First-principles data

Rb2TeO2F4 (I4/m) | SCAN | computed smallest direct gap: 3.881 eV
Cd3Mg2Te5 (R3m), biaxially strained by +1.6% in the (0001) plane | PET-OMAD-S (machine-learned potential) | energy relative to the unstrained cell: 3.455 meV/atom | mean in-plane stress, positive in tension: 1.022 GPa